Within HSE06 on r2SCAN geometries, an O atom (bonded to 2 In and 1 Ga; to 3 In and 1 Ga without the defect; 1.84 Å from the defect) at interstitial H (charge +1; as a hydroxyl; nearest metals In at 2.4 Å, Ga at 2.7 Å, In at 2.7 Å, In at 2.8 Å and In at 2.9 Å) in non-crystalline In-Ga oxide of metal composition In:Ga = 3:1 (remark: such values missed their lab check; a learned potential made the glass) is found to have a quadrupole coupling C_Q of ¹⁷O of -3.86 MHz.
Within scalar-relativistic r2SCAN, a neutral Zn atom interacting with a neutral Cs atom in vacuum (head-on impact, CM-frame energies, lowest electronic state obtained) (remark: not checked against measurements) is found to have a distance of closest approach (at 1 eV) of 2.629 Å, a distance of closest approach (at 3 eV) of 2.202 Å, a distance of closest approach (at 10 eV) of 1.781 Å, a distance of closest approach (at 30 eV) of 1.452 Å, a distance of closest approach (at 100 eV) of 1.133 Å and a distance of closest approach (at 300 eV) of 0.889 Å.
The reaction HfCl4 → HfCl3* + Cl* at a full inhibitor layer of (dimethylamino)trimethylsilane (bound by SiMe3(NMe2) + H* → SiC3H9* + C2H7N; 2.5 per nm²), less one molecule per cell, on non-crystalline HfO2 with 6.7 surface OH groups per square nanometer (1.19 nm² of surface per supercell) was studied in rev-vdW-DF2//r2SCAN+rVV10 (remark: not checked against measurements; an unconfirmed saddle; one patch of a glass that a learned potential made), where its transition-state energy (relative to the separated reactants) equals -1.20 eV, its activation barrier (from the adsorbed state) equals 0.86 eV and its shift of the transition-state energy by the inhibitor (inhibited less uninhibited surface, each at its best site) equals 0.56 eV.
the gas-phase dissociative electron attachment e⁻ + SiEtCl2 → SiCl2 + C2H5⁻ was studied in ωB97M-V//ωB97X-D3(BJ) (remark: not checked against measurements), where its thermochemical threshold energy at 0 K equals 2.00 eV.
The band of the antisymmetric C-H stretch of CH3 bonded to C (the higher in wavenumber of 2 such; one mode per cell) at the reacting site after the step EtSH → SEt* + H* (EtSH dissociates at a bond to H) on clean Cu(111) (computational cell 0.9 nm² in area) was studied in PBEsol (remark: the product may have lower forms), where its mean length of the stretching bonds equals 1.103 Å.
Within LAK on r2SCAN geometries, an O atom (bonded to 2 In and 2 Zn; to 1 In and 3 Zn without the defect; 2.62 Å from the defect) at an O vacancy (charge +2; the missing O was bonded to 2 In and 2 Zn; nearest metals In at 2.2 Å, Zn at 2.5 Å, Zn at 2.5 Å, In at 2.7 Å and In at 3.2 Å) in non-crystalline In-Zn oxide of metal composition In:Zn = 1:3 (remark: such values missed their lab check; a learned potential made the glass) is found to have a quadrupole coupling C_Q of ¹⁷O of 3.36 MHz.
dissociative electron attachment to gas-phase RhHF2 yielding H⁻ and RhF2 was studied in B2GP-PLYP-D3(BJ)//ωB97X-D3(BJ) (remark: not checked against measurements), where its thermochemical threshold energy at 0 K equals 1.47 eV.
the reaction cyclo[CH(SiH3)CHCHCHCH]* → cyclo[CH(SiH2)CHCHCHCH]* + H* on Si/Ti-terminated C54-TiSi2(131) (axes a < b < c) was studied in harmonic transition-state theory on optB88-vdW//rev-vdW-DF2 (remark: the same calculation in rev-vdW-DF2 missed its lab check on barriers), where its log10 of the forward rate constant in s⁻¹ (200 °C) equals 12.8, its log10 of the forward rate constant in s⁻¹ (300 °C) equals 12.9, its log10 of the forward rate constant in s⁻¹ (400 °C) equals 12.9 and its log10 of the reaction probability per collision from the gas (300 °C) equals 0.0.